DFT results

* nitrogen migration along a Σ5 [001](210) symmetric tilt grain boundary of bcc-Mo: RPBE (remark: the same calculation in r2SCAN missed its lab check) migration barrier of the interstitial N (along [1-20]) 1.54 eV